crystal & symmetry & case & method & result \\
\hline
TaV2O6 & P42/mnm & - & r2SCAN & heat of formation -2.83 eV atom⁻¹ \\
MoRu3P2 & Pmn21 & (010) surface & r2SCAN & surface energy 2.59 J/m² \\